{"formula": "cubic TiCoNiGa", "sg": "No. 216", "case": "W at the Ti position, 1 out of 8", "xc": "GGA-PBEsol", "density of states within about 0.4 eV of the Fermi energy [states/eV per atom]": 0.890, "spin polarization around the Fermi energy [%]": -3.28, "largest single-site spin moment (m_max) [Bohr magnetons]": 0.518}